VSSe, 2D slab, in the MoSSe lattice by HSE06 hybrid DFT -> highest spin moment of any atom 1.215 Bohr magnetons
Ni2Mn2O7 in Fd-3m by PBE+U -> highest spin moment of any atom 4.200 Bohr magnetons